formula & space group & system & theory & remark & Na 1s core-level binding energy shift relative to substitutional Na on the Zn site in charge state -1 [eV] \\
\hline
wurtzite zinc oxide & P6$_{3}$mc & magnesium-sodium pair ($\mathrm{Mg_{Zn}}$–$\mathrm{Na_{Zn}}$), charge -1, atom: Na with 4 O at 2.18 to 2.19 Å, part of the defect & HSE06 ΔSCF on r2SCAN geometries & such values missed their lab check, which had only other elements & 0.01 \\